{"compound": "La4CBi2", "space_group": "P21/m", "method": "r2SCAN+rVV10", "average partial charge on lanthanum by Bader partitioning [e]": 1.31, "average partial charge on carbon by Bader partitioning [e]": -1.83, "average partial charge on bismuth by Bader partitioning [e]": -1.70}
{"compound": "Ta5Nb4Sn2", "space_group": "P-1, No. 2", "method": "r²SCAN", "average partial charge on tantalum by Bader partitioning [e]": 0.07, "average partial charge on niobium by Bader partitioning [e]": 0.23, "average partial charge on tin by Bader partitioning [e]": -0.63}